According to r²SCAN molecular dynamics, the recoil ejection of Zr from the surface of clean (-111) surface of monoclinic ZrO2 (kick along the outward normal to the Zr atom, which has 6 Zr-O bonds to the surface and lies 0.90 Å below the highest atom, 1.33 nm² cell at 0 K, one trajectory after a recoil of 18.23 eV, the departing fragment being the kicked atoms with any ligands that hung on them, less any that have broken away) has a peak binding force on the escaping fragment of 8.44 eV/Å and a rise of the leaving fragment at the point of greatest force pulling it back of 5.16 Å.
According to r²SCAN molecular dynamics, the recoil ejection of HfF from the surface of monoclinic HfO2(-111), starting from the bare surface, with 2 F put in place of O at 0.8 per nm² (HfF (bridging ligands included) given a 22.75 eV kick normal to and out of the surface, 6 Hf-O and 2 F-Hf bonds to the surface, Hf lying 1.59 Å below the top atom, 1.31 nm² lateral cell, 0 K, one MD run, desorbing fragment = kicked atoms with retained ligands, minus any fragments that broke loose) (remark: may be off, as the trajectory didn't conserve energy well) has a peak binding force on the escaping fragment of 6.60 eV/Å and a rise of the leaving fragment at the point of greatest force pulling it back of 1.47 Å.